Calculated properties

Within r²SCAN+rVV10, I4/mcm W5Si3(101) on R-3c GaF3(01-12) is found to have a minimum atom–atom distance between film and substrate of 2.08 angstrom and a potential step due to the interface dipole of -2.90 eV.
the In₀.₉₃₇₅Ga₀.₀₆₂₅As₀.₇₅P₀.₂₅/In₀.₃₇₅Al₀.₆₂₅As₀.₉₃₇₅P₀.₀₆₂₅ interface on InP(110) was studied in HSE06 + SOC, where its conduction band offset (In₀.₃₇₅Al₀.₆₂₅As₀.₉₃₇₅P₀.₀₆₂₅ relative to In₀.₉₃₇₅Ga₀.₀₆₂₅As₀.₇₅P₀.₂₅) equals 0.641 eV, its valence band offset (In₀.₉₃₇₅Ga₀.₀₆₂₅As₀.₇₅P₀.₂₅ relative to In₀.₃₇₅Al₀.₆₂₅As₀.₉₃₇₅P₀.₀₆₂₅) equals 0.321 eV, its computed band gap Eg of In₀.₉₃₇₅Ga₀.₀₆₂₅As₀.₇₅P₀.₂₅ equals 0.620 eV and its computed band gap Eg of In₀.₃₇₅Al₀.₆₂₅As₀.₉₃₇₅P₀.₀₆₂₅ equals 1.581 eV.
GaAs(110) (F4̄3m) on RbLaO₂(101̄4) (R3̄m) was studied in r²SCAN+rVV10, where its work per unit area to separate the interface into two free surfaces equals 0.58 J m-2, its minimum atom–atom distance between film and substrate equals 1.84 angstrom and its potential step due to the interface dipole equals 2.04 eV.
a-SiO₂/largely crystalline HfO₂ with a mixed MgO_x–ZrO_x layer (50% Mg, 50% Zr) was studied in r2SCAN meta-GGA (remark: a learned potential made the glass), where its ΔVT equals -0.186 V, its increase in stack thickness equals 2.040 angstrom and its excess energy per cation over the crystalline oxide equals 0.220 eV.
Sc-doped Mo at 500 K was studied in r2SCAN meta-GGA, where its intergranular segregation free energy equals -0.604 eV, its E_seg,min equals -0.860 eV and its ΔV per solute atom equals 2.910 Å3.
RuAl(110) on a ZnTiO₃(0001) (ilmenite structure) substrate was studied in r²SCAN+rVV10, where its separation between the metal and substrate slabs equals 1.93 angstrom.
the interface between TcZr and a-HfO₂ was studied in r²SCAN with HSE06 band edges (remark: a learned potential made the glass; doubtful), where its p-type barrier height equals 4.263 eV.
Within r²SCAN+rVV10, AlAs(110) (F4̄3m) on ZnCN₂(110) (I4̄2d) is found to have a work per unit area to separate the interface into two free surfaces of 0.76 J m-2, a minimum atom–atom distance between film and substrate of 1.91 angstrom and a potential step due to the interface dipole of 0.11 eV.